orthorhombic FeCoB₂ (Pmn2₁) was studied in r2SCAN, where its d(log moment)/d(log volume) equals 2.83 and its bulk modulus equals 260 GPa.